First-principles data

| compound | space group | functional | magnetization M [μ_B/atom] |
|---|---|---|---|
| CS2 | I-42d | HSE06 | 0.00 |
| nickel oxide (Ni5O6) | C2/m, monoclinic | r²SCAN+U | 0.36 |